Simulation summary

At the SevenNet-l3i5+D3(BJ) (machine-learned potential) level, Zr$_3$S$_2$Se$_4$ in R3 (at 0.5 GPa) shows an average volume per atom of 23.6 Å³/atom.
At the DFT (PBEsol) level, CsRbCdZrO4 in I-4 shows a conduction-band effective mass of 0.50 m₀.